{"compound": "amorphous gallium-zinc oxide (5:1 Ga:Zn)", "system": "O atom (neighbours Ga at 1.81 Å (which has 4 O), Ga at 1.82 Å (4 O), Zn at 2.07 Å (4 O); 3.41 Å from the defect) at an O vacancy (charge 0; the missing O was bonded to 2 Ga and 1 Zn; nearest metals Ga at 1.2 Å, Ga at 1.6 Å, Zn at 2.5 Å, Ga at 3.1 Å and Ga at 3.3 Å), 1 eV broadening, energies calibrated against the measured ZnO peak", "method": "r²SCAN with half a core hole", "remark": "not checked against measurements; a learned potential made the glass", "O K-edge XANES peak height (absolute cross section, peak 1 of 3) [Mb]": 1.03, "σ_peak (O K-edge, 2nd of 3 peaks) [Mb]": 0.93, "O K-edge NEXAFS cross section at the 3rd of 3 maxima [Mb]": 0.39}
{"compound": "In at the coincidence-site interface formed by joining Cu(111) to Ti(0001)", "system": "substitution at the most open Cu site, coverage one solute per 0.66 nm², 4:3 surface-cell coincidence, twist 30°, Ti strained -0.6%/-0.6%", "method": "r2SCAN meta-GGA", "remark": "not checked against measurements; an idealized interface, with no sites tried inside the Ti", "segregation energy relative to a substitutional site in bulk Cu (negative = favorable segregation) [eV]": -0.11}
{"compound": "one adsorbed W atom on an Ag(100) substrate", "method": "transition-state theory on PBEsol with r²SCAN+rVV10's prefactor", "remark": "the same calculation in r2SCAN+rVV10 missed its lab check on barriers; the prefactor is assumed, and may be tenfold off", "kex per path, adatom ↔ surface atom (T = 25 °C) [s⁻¹]": 180000, "kex per path, adatom ↔ surface atom (T = 100 °C) [s⁻¹]": 4.9e+06, "kex per path, adatom ↔ surface atom (T = 250 °C) [s⁻¹]": 2.1e+08, "kex per path, adatom ↔ surface atom (T = 400 °C) [s⁻¹]": 1.6e+09}
{"compound": "one adsorbed Y atom on an Al(100) substrate", "method": "r²SCAN+rVV10", "shortest distance to an Al atom at the most stable adsorption site [Å]": 2.91, "adatom z coordinate at its ground-state site, with the clean surface's topmost atom at z = 0 [Å]": 2.00, "size of the adatom's Hirshfeld spin moment at its lowest-energy binding site [μ_B]": 0.00}
{"compound": "Ga7AlAs8", "space_group": "F-43m", "system": "Sr on Al's site, an ordered alloy", "method": "HSE06 hybrid DFT", "remark": "may be too deep; not checked against measurements", "emission bandwidth at 300 K for electron capture by a center of charge 0 [eV]": 0.26}
{"compound": "N_O-H complex near the a-Al2O3/a-In3GaZn2O8 interface", "system": "6.9 Å from interface 1 on the amorphous In3GaZn2O8 side", "method": "r2SCAN meta-GGA", "remark": "one site in one model; includes a wider rearrangement of the stack; an unsure charge correction; its depth differs with its charge; not checked against measurements", "passivation reaction energy at the midgap Fermi level of amorphous In3GaZn2O8, chemical potential set by H2 molecules (negative if exothermic) [eV]": -1.78}
{"compound": "a-SiO2 (1.4 free OH nm⁻²)", "system": "etch step (*O)SiF3 + HF(g) + HF(g) → *OH + HF(g) + SiF4(g) (HF breaking the last Si-O back bond, with a second HF as the proton's relay; once the site has reacted with 2 HF), surface Si with pre-reaction bonds to F of 1.56, 1.57 and 1.58 Å and to O of 1.59 Å, of which the 1.59 Å one breaks, lateral cell area 1.45 nm²", "method": "RPBE//r²SCAN+rVV10", "remark": "r2SCAN+rVV10 missed its lab check on barriers; a higher saddle may lie on the way; one patch of a glass that a learned potential made; one site of one small amorphous model; the surface is metastable, as it has a lower form", "activation energy from the adsorbed state [eV]": 1.42, "ΔE‡ measured from the separated reactants [eV]": 0.72, "reverse barrier from the adsorbed products [eV]": 0.95, "overall reaction barrier, taken as the greatest climb from any state to a later one on the energy profile including desorption [eV]": 1.42}
{"compound": "wet-etch step in which H3PO4 in water breaks the Si-O bond of the SiO2 cluster model Si(OSiH3)F2-OSiH3", "system": "extra explicit waters: 2, etchant: 1 M, mechanism: associative", "method": "ωB97M-V/SMD//B3LYP-D4", "remark": "this method missed its lab check", "ΔE_elec of the reactant complex vs. separated reactants [kJ/mol]": -32.6, "electronic energy ΔE of the first TS (formation of the silicon-oxygen bond) with the isolated reactants as zero [kJ/mol]": -38.8, "ΔE_elec of the first intermediate (adduct) vs. separated reactants [kJ/mol]": -35.3, "electronic energy of the second transition state (hydrogen transfer) with respect to the isolated reactants [kJ/mol]": -10.5, "electronic energy ΔE of intermediate 2 (adduct) referenced to the free reactants [kJ/mol]": -14.7, "ΔE(TS3, Si–O cleavage) relative to isolated reactants [kJ/mol]": -4.8}
{"compound": "a-In–Ga–Zn–O with cation ratio In:Ga:Zn = 1:2:1", "system": "Ga atom (bonded to 4 O; 3.27 Å from the defect) at interstitial H (charge -1; as a hydroxyl; nearest metals Ga at 2.4 Å, Ga at 2.5 Å, In at 3.1 Å, Ga at 3.3 Å and Ga at 3.3 Å)", "method": "HSE06 on r²SCAN geometries", "remark": "such values missed their lab check; a learned potential made the glass; metals trap two of the electrons, and in HSE06 such forms are almost never as stable as charge +1; includes a lasting rearrangement of the glass", "⁷¹Ga C_Q [MHz]": 20.1}
{"compound": "clean RuO2(110)", "system": "ordered monolayer of the phosphonic acid C6H7O3P (R-PO(OH)2 → RPO3H* + H*, R = phenyl, H* on a surface anion), Γ = 2.55 molecules nm⁻², 1/cell", "method": "r²SCAN+rVV10 on rev-vdW-DF2 geometries", "remark": "not checked against measurements; r2SCAN+rVV10's magnetism here may be an artefact", "φ (uncoated substrate) [eV]": 5.61}
{"compound": "monoclinic ZrO2", "system": "substitutional Ag impurity at the Zr site, N↑ − N↓ equivalent to 1 μB at q = +2 and 0 μB at q = +1, higher-lying local minimum at q = +1", "method": "HISS", "remark": "the same atoms are lower as another defect; the host also self-traps holes; such values missed their lab check", "vertical optical ionization energy, hole to the valence band, initial charge state +2 [eV]": 2.18}
{"compound": "Ni2Si", "space_group": "Pnma", "system": "Ta diffusion via vacancies, replacing nickel, paired with a nickel vacancy, b the shortest and c the longest axis", "method": "optB86b-vdW on r²SCAN geometries", "remark": "not checked against measurements; activation energies built on it missed their lab check", "migration energy along [010] [eV]": 1.69, "upper bound on the migration barrier for three-dimensional diffusion [eV]": 2.13, "E_saddle,max (solute hops) − E_min (solute–vacancy pair) [eV]": 1.43}
{"compound": "the aqueous cleavage of the Si-N bond of SiF3-N(CH3)SiH3 (a cluster model of SiCN) by OH⁻", "system": "3 further explicit waters, etchant at 1 mol/L, associative path", "method": "PBE0-D3(BJ)/SMD//B3LYP-D4", "remark": "this method missed its lab check", "Gibbs free energy of association of the separated reactants into the reactant complex at 25 °C [kJ/mol]": 36.9, "Gibbs free energy difference ΔG at 25 °C of transition state 1 (Si-O formation accompanied by H transfer) with respect to the sum of the isolated reactants [kJ/mol]": 42.0, "relative free energy ΔG of the adduct IM1 at 25 °C (separated reactants taken as zero) [kJ/mol]": -58.1, "Gibbs energy ΔG of transition state 2 (transfer of hydrogen) relative to the infinitely separated reactants at 25 °C [kJ/mol]": -19.1, "Gibbs free energy of the second intermediate (adduct) relative to the separated reactants at 25 °C [kJ/mol]": -23.4, "relative free energy ΔG of the adduct INT3 at 25 °C with the separated reactants as reference [kJ/mol]": -36.8}
{"compound": "slab model of the orthorhombic Pca21 HfO2 (111) surface (free-standing, 6 cation layers)", "system": "polar c axis, 1 OH⁻ and 1 H⁺ on the positive and negative faces respectively, doping 2 Gd_Hf and 1 O vacancy per 45 Å², dopants in the slab center", "method": "PBEsol on r²SCAN+rVV10 geometries", "remark": "not checked against measurements; the doped film is only metastable; sensitive to the arrangement of H; its sign can depend on which middle layer the dopants took", "doping-induced change in the vacuum level difference (positive polar surface minus negative polar surface) [eV]": 0.05}
{"compound": "(0001) surface of β-Si3N4 with 6.0 NH2 nm⁻² and 6.0 NH nm⁻²", "system": "etch step (*N)2(*NH)SiF + HF(g) + HF(g) → (*N)2SiF2···*NH2 + HF(g) (HF adding across the Si-N back bond (to *NH), with a second HF as the proton's relay), lateral cell area of 1.50 nm²", "method": "r²SCAN+rVV10", "zero-point vibrational energy correction to the barrier from the adsorbed state [eV]": -0.01, "ZPE correction to ETS (referenced to separated reactants) [eV]": 0.16, "zero-point vibrational energy correction to the overall reaction energy, separated reactants to separated products [eV]": 0.14}
{"compound": "chlorine substituting for oxygen in amorphous indium zinc oxide with In:Zn = 1:5", "method": "DD-PBE0", "remark": "a learned potential made the glass; not checked against measurements; the sites that gave a value needn't be typical; some of the neutral vacancies are shallow in r2SCAN, and may ionise in a larger cell", "standard deviation over sites of the Fermi level, counted upwards from the conduction band minimum, at which the ion takes two electrons and parts into a neutral O vacancy and a distant ion (charge +1) [eV]": 0.27}
{"compound": "reaction NiCp2* → Ni(Cp)* + (Cp)* on Ni/Si-terminated NiSi(111) precovered with 5.2 Cl per nm²", "system": "simulation cell of 1.54 nm² in the surface plane", "method": "harmonic transition-state theory on r²SCAN+rVV10//rev-vdW-DF2", "remark": "the same calculation in rev-vdW-DF2 missed its lab check on clean surfaces' barriers; the layer rearranges into a higher form than its reference, and a lower one may exist; the search may have missed a lower arrangement of the layer; DFT didn't follow the whole path; may be too fast, as any rise to the separated fragments isn't counted", "base-10 logarithm of the forward reaction rate constant in s⁻¹ at 200 °C": -4.1, "base-10 logarithm of the forward reaction rate constant in s⁻¹ at 300 °C": -1.2, "base-10 logarithm of the forward reaction rate constant in s⁻¹ at 400 °C": 0.9}
{"compound": "P21/c Hf0.5Zr0.5O2 co-doped with 6.25% La on the cation sublattice and 3.12% H on the anion sublattice", "system": "unstressed, disorder represented by a single Hf15Zr15La2O62H2 quasirandom cell", "method": "HSE06 hybrid DFT", "average low-frequency dielectric constant at constant strain": 18.8, "smallest principal value of εr^S (static)": 15.9, "intermediate principal static dielectric constant at constant strain": 19.7, "highest principal component of the static clamped-strain permittivity": 20.9}
{"compound": "Al(dmap)Cl2 adsorbed on Al/Cu-terminated η2-CuAl(001) (axes b < c < a)", "system": "dmap: 1-dimethylamino-2-propoxide", "method": "detailed balance with unit sticking on optB88-vdW//rev-vdW-DF2", "remark": "the same calculation in rev-vdW-DF2 missed its lab check on binding energies", "common logarithm of the desorption rate coefficient k_des in s⁻¹ at 200 °C": -3.2, "common logarithm of the desorption rate coefficient k_des in s⁻¹ at 300 °C": 0.6, "common logarithm of the desorption rate coefficient k_des in s⁻¹ at 400 °C": 3.2}
{"compound": "rutile GeO2(110) covered by 5.6 terminal F and 5.6 bridging F atoms per nm²", "system": "etch step *GeF + HCl(g) → *GeF-Cl + H (on 1 O) (HCl splitting its H-Cl bond), periodic slab with a lateral area of 1.07 nm²", "method": "r²SCAN+rVV10", "remark": "sensitive to the slab's thickness", "ZPE correction to the reactant adsorption energy [eV]": 0.03}
{"compound": "gaseous CBrI2", "system": "name: bromodiiodomethyl radical", "method": "binary-encounter-Bethe (BEB) theory on G0W0 levels//ωB97X-D3(BJ)", "remark": "this method missed its lab check", "maximum total electron ionization cross section σ_max [Å²]": 17.3}
{"compound": "a-In–Ga–Zn–O with cation ratio In:Ga:Zn = 4:2:3", "system": "Zn atom (neighbours O at 1.89, 2.00, 2.02 and 2.03 Å; nearest metal Zn at 2.76 Å; 5.36 Å from the defect) at an O vacancy holding one H (charge 0; as H on metal; the missing O was bonded to 2 In and 2 Zn; nearest metals In at 1.9 Å, Zn at 2.2 Å, In at 2.3 Å, Zn at 2.3 Å and In at 3.3 Å)", "method": "r2SCAN meta-GGA", "remark": "a learned potential made the glass; this form is never the stable one in HSE06", "integrated s spin density within the atom's PAW sphere [electrons]": 0.002, "on-site p spin magnetisation within the PAW radius [electrons]": 0.001, "spin-up minus spin-down d occupation in the atom's PAW sphere [electrons]": 0.002}
{"compound": "Zn2SiO4 with an amorphous structure", "system": "reaction Si-O + CH3OH → Si-OCH3 + H-O of one molecule with one Si-O bond, at one 1.66 Å bond picked for a low transition state and for a low product, with the attacked Si bonded to 4 O, and the leaving O to 1 Si and 2 Zn at angles of 125° and 130° to the bond", "method": "r²SCAN+rVV10", "remark": "a learned potential made the glass", "theoretical Γ-point band gap of the cell before the molecule is introduced [eV]": 2.74, "theoretical HOMO–LUMO gap of the reactant-complex cell at Γ [eV]": 2.64, "theoretical supercell band gap at Γ in the product state [eV]": 2.79}
{"compound": "N_O-H complex near the a-Al2O3/a-InGaZnO4 interface", "system": "2.7 Å from interface 2 on the amorphous InGaZnO4 side", "method": "HSE06 hybrid DFT", "remark": "one site in one model; the glass itself may hold the carrier; the passivant doesn't stay bonded at the defect; a nearby site is lower; a lower state of another sort isn't counted; includes a wider rearrangement of the stack; an unsure charge correction; its depth differs with its charge; this method missed its lab check", "thermodynamic charge-state transition energy (+6/+3) measured from the valence band top of amorphous InGaZnO4 [eV]": 1.63}
{"compound": "Si dangling bond (backed by three C) with added NH2 near the interface of Al2O3 on 4H-SiC(0001)", "system": "0.9 Å from the Al2O3/4H-SiC(0001) Si-face interface (interface 1), on the 4H-SiC side", "method": "HISS", "remark": "one site in one model; the site was built around H, so may be tight; a lower structure may be missing; the passivant also bonds to other atoms; its depth differs with its charge; not checked against measurements", "passivation reaction energy (negative if exothermic) exchanging atoms with N2 molecules and H2 molecules (Fermi level at mid-gap of 4H-SiC) [eV]": -2.39, "passivation energy ΔE_pass with NH3 as precursor and 1/2 H2 as by-product (negative = exothermic), EF at midgap of 4H-SiC [eV]": -1.17}
{"compound": "atomic Ni adsorbed on Al/Ni-terminated NiAl(110) precovered with 4.3 Al(CH3) per nm²", "system": "simulation cell of 0.94 nm² in the surface plane", "method": "rev-vdW-DF2", "d_min(Ni–Al), adsorbate Ni to surface Al [Å]": 2.32, "shortest Ni(adsorbate)–Ni(surface) bond length [Å]": 2.64}
{"compound": "amorphous HfO2 on monolayer MoS2", "system": "S atom (bonded to 3 Mo at 2.35 to 2.37 Å; 3.1 Å from the defect's centre; 1.5 Å into the monolayer MoS2 from the other interface) at an S vacancy (charge -1; spin moment 1 μB; 1.5 Å into the monolayer MoS2 from the interface) in a stack", "method": "PBEsol ΔSCF on HSE06+D3(BJ) geometries", "remark": "atoms' shifts narrowly missed their lab check; one small model of the interface", "initial-state part of the S 2p shift (relative to the mean line inside the monolayer MoS2 without the defect) [eV]": -0.63, "final-state (screening) part of the S 2p shift (relative to the mean line inside the monolayer MoS2 without the defect) [eV]": 0.09}
{"compound": "MgZn7Se8", "space_group": "F-43m", "system": "Mo at an interstitial site, atomically ordered alloy", "method": "DD-RSH-CAM", "remark": "a lower state may be missing; a further charge may be stable; this method missed its lab check", "highest stable charge state [e]": 3, "lowest value of q among the stable charge states [e]": 0.00}
{"compound": "C on N's site in a stack of amorphous HfO2 between TiN(001) electrodes", "system": "in the electrode's outer plane at interface 1, at a site bonded to 5 Ti, 8.6×10¹³ per cm²", "method": "r2SCAN meta-GGA", "remark": "one site in one model; only its sign was checked against measurements", "shift in electron barrier height (positive if the EWF increases) [eV]": 0.03}
{"compound": "Si", "space_group": "Fd-3m", "system": "interstitial Ru at the 30° Shockley partial, Burgers vector 1/6⟨112⟩, line along ⟨110⟩, glide plane (111), core structure: glide set, with its core atoms paired along the line, one defect per 15.4 Å of line", "method": "r2SCAN meta-GGA", "nearest-neighbor distance of Ru in bulk, q = 0 [Å]": 2.44, "Löwdin atomic charge on Ru in the bulk (q = 0) [e]": 0.22, "m_Hirshfeld(Ru) in the bulk, q = 0 [μ_B]": 0.96, "bulk defect relaxation volume (q = 0) [Å^3]": 2.2}
{"compound": "zincite (ZnO)", "system": "substitutional Rh impurity at the Zn site, charge 0, spin 3/2, about C3v symmetry, nucleus: O with 3 Zn at 1.96 Å and 1 Rh at 2.14 Å, 2.14 Å from the atom with the most spin", "method": "HSE06 hybrid DFT", "Fermi contact hyperfine coupling a_iso of ¹⁷O [MHz]": -20.4, "uniaxial hyperfine constant b of the oxygen-17 nucleus (A∥ = a + 2b) [MHz]": -4.69, "quadrupolar coupling constant χ of oxygen-17 [MHz]": -0.26, "asymmetry parameter η": 0.00, "N↑ − N↓ in the atom's Voronoi cell [electrons]": 0.133, "PAW-sphere s spin population of the atom [electrons]": 0.008}
{"compound": "vacancy-compensated Sr-doped HfO2 in the antipolar Pbca structure, 6.25% Sr on cation sites, 3.12% V_O on O sites", "system": "epitaxially strained to the (001) plane of the polar phase at +2% biaxial strain, in its own lowest-energy orientation, single Hf30Sr2O62 SQS", "method": "DFT (PBEsol)", "remark": "not checked against measurements", "film energy relative to the polar orthorhombic phase (Pca2_1) film [meV per formula unit]": -29.4}